Formula, Symmetry, Case, Theory, Remark, Result
Ag14In6Ga7RhO28, No. 147, -, r2SCANh, -, magnetic moment per atom 0.00 Bohr magnetons per atom
Cu2GeTeS2, No. 44, -, HSE06, -, calculated direct band gap 1.27 eV; calculated Eg^SOC 1.07 eV; theoretical density 5.10 g/cm3; energy relative to the most stable decomposition products 7 meV/atom
Ba4Mn4(P2NO6)(P2O7)3, P1, -, r2SCAN+U, -, E_f -2.70 eV atom⁻¹
H2Si2O3, No. 166, -, HSE06, -, calculated band gap 8.14 eV
Er3NiPd, No. 146, -, r2SCAN, 4f moments left out, magnetic moment per atom 0.00 Bohr magnetons per atom
GdCu8Cd3GaGe3Te4Se12, No. 8, -, r2SCAN+rVV10, -, calculated band gap 0.24 eV
LiAlC, No. 70, spin-unpolarized, r2SCAN, -, theoretical density 2.46 g/cm3; E_coh 4.45 eV atom⁻¹
InGa3Se5, No. 1, -, r2SCAN+rVV10, -, volume per atom 26.6 Å³/atom